Calculated properties

Calculations on the removal of one surface atom as H2O(g) on surface formed by adsorbing H atoms on bare bixbyite In₂O₃(111) at an areal density of 13.5 nm⁻² (surface unit cell of 1.78 nm²) with HSE06//r2SCAN+rVV10 (remark: not checked against measurements; a rebuilt layer, which a real surface needn't reach; an upper bound; electrons probably enter the slab's conduction band, so it's sensitive to the cell and method; its electronic state is in doubt) yield a lowest-energy removal cost among the sites examined, any ligands taken off the surface of 1.09 eV.
Calculations on the removal of one surface atom as SiBr3(g) on initially bare Si(100), with buckled dimers (p(2×2)), after adsorbing 8.5 Br per nm² (1.18 nm² cell) with rev-vdW-DF2//r2SCAN+rVV10 (remark: not checked against measurements; a rebuilt layer, which a real surface needn't reach; an upper bound) yield a lowest-energy removal cost among the sites examined, any ligands taken off the surface of 2.28 eV.
With r2SCAN+rVV10, we obtain for the removal of one surface atom as ZrCl4(g) on initially clean monoclinic ZrO₂(-111) with 3.0 O per nm² each replaced by 2 Cl (surface unit cell of 1.33 nm²) (remark: not checked against measurements; an upper bound) a lowest-energy removal cost among the sites examined, any ligands taken off the surface of 6.08 eV.
With HSE06//r2SCAN+rVV10, we obtain for the removal of one surface atom as AlCl3(g) on initially clean amorphous Al₂O₃ after adsorption of 7.2 HCl/nm² (surface unit cell of 1.11 nm²) (remark: not checked against measurements; a rebuilt layer, which a real surface needn't reach; an upper bound; one patch of a glass that a learned potential made) a lowest-energy removal cost among the sites examined, any ligands taken off the surface of 1.53 eV.
Calculations on the removal of one surface atom as CuF2(g) on copper (111) surface, bare before adsorption, with 6.1 × 10¹⁴ F atoms/cm² adsorbed (surface unit cell of 0.66 nm²) with rev-vdW-DF2//r2SCAN+rVV10 (remark: not checked against measurements; an upper bound) yield a lowest-energy removal cost among the sites examined, any ligands taken off the surface of 3.82 eV.
Calculations on the removal of one surface atom as H2O(g) on fluorinated (0001) surface of wurtzite ZnO (initial bridging F coverage 5.6 nm⁻²) at an adsorbed HF coverage of 7.4 nm⁻² (surface unit cell of 1.08 nm²) with r2SCAN+rVV10 (remark: not checked against measurements; a rebuilt layer, which a real surface needn't reach; an upper bound; the polar slab has an unscreened field) yield a lowest-energy removal cost among the sites examined, any ligands taken off the surface of 1.15 eV.
Calculations on the removal of one surface atom as GeO(g) on Si0.5Ge0.5(100)-(2×1), with one Cl on each dimer atom, after adsorbing 19.6 O per nm² (1.23 nm² cell) with HSE06//r2SCAN+rVV10 (remark: not checked against measurements; a rebuilt layer, which a real surface needn't reach; an upper bound; one random arrangement of the alloy) yield a lowest-energy removal cost among the sites examined, any ligands taken off the surface of 2.57 eV.
Calculations on the removal of one surface atom as Ni(g) on initially bare NiSi(010), in the setting Pnma, whose b is the shortest axis, after adsorbing 10.6 H per nm² (1.13 nm² cell) with r2SCAN+rVV10 (remark: not checked against measurements; a rebuilt layer, which a real surface needn't reach; an upper bound; the starting surface has a lower form) yield a lowest-energy removal cost among the sites examined, any ligands taken off the surface of 5.70 eV.
With r2SCAN+rVV10, we obtain for the removal of one surface atom as H2O(g) on otherwise clean, siloxane-terminated (0001) surface of α-quartz SiO₂ at an adsorbed HCl coverage of 4.9 nm⁻² (surface unit cell of 1.44 nm²) (remark: not checked against measurements; a rebuilt layer, which a real surface needn't reach; an upper bound) a lowest-energy removal cost among the sites examined, any ligands taken off the surface of 1.07 eV.
With RPBE//r2SCAN+rVV10, we obtain for the removal of one surface atom as SnCl4(g) on hydroxylated rutile SnO2(110), with 4.7 terminal OH and 4.7 bridging OH per nm², after replacing 7.0 OH per nm² by Cl (1.29 nm² cell) (remark: not checked against measurements; an upper bound; sensitive to the slab's thickness) a lowest-energy removal cost among the sites examined, any ligands taken off the surface of 1.69 eV.
Calculations on the removal of one surface atom as Ir(g) on iridium (111) surface, bare before adsorption, with 15.7 × 10¹⁴ N atoms/cm² adsorbed (surface unit cell of 0.76 nm²) with RPBE//r2SCAN+rVV10 (remark: not checked against measurements; a rebuilt layer, which a real surface needn't reach; an upper bound) yield a lowest-energy removal cost among the sites examined, any ligands taken off the surface of 7.45 eV.
With RPBE//r2SCAN+rVV10, we obtain for the removal of one surface atom as TiCl4(g) on TiO₂ (anatase) (101) surface, clean before treatment, with O loss of 7.8 atoms/nm² compensated by 2 Cl per lost O (surface unit cell of 1.16 nm²) (remark: not checked against measurements; a rebuilt layer, which a real surface needn't reach; an upper bound) a lowest-energy removal cost among the sites examined, any ligands taken off the surface of 0.08 eV.